Computed values

Calculations on the Sn-for-Si substitution in the near-interface region of SiO2 on polar-oriented 4H-SiC (1.2 Å into the amorphous SiO2 from interface 2, the C face, (000-1), of 4H-SiC against SiO2, at a site bonded to 1 C + 3 O) with r²SCAN (remark: one site in one model; includes a wider rearrangement of the stack; its depth differs with its charge; the same calculation in HSE06 missed its lab check) yield a 0/-1 trap level above the valence band edge of 4H-SiC of 1.73 eV and a -1/-2 trap level above the valence band edge of 4H-SiC of 2.44 eV.